First-principles data

RPA@r2SCAN predicts that Sc₃AlN₄ (P4̄3m, cubic) has a formation energy referenced to the F4̄3m phases of AlN and ScN of 85.29 meV atom⁻¹.